DFT results

- the reaction Ir(C2H4)2(acac)* → Ir(C2H4)2* + acac* on Ir(111) precovered with 2.5 acac per nm², 1.61 nm² cell, acac: acetylacetonate: rev-vdW-DF2 (remark: the barrier may be far too high, as the path may not begin at the reactant's lowest pose) TS Ir···C distance (bond cleavage) 2.50 Å, imaginary frequency of the transition state (magnitude, rigid slab) 47 cm^-1, net Bader charge on the adsorbate in the activated complex -0.41 e, zero-point energy contribution to the forward activation barrier -0.04 eV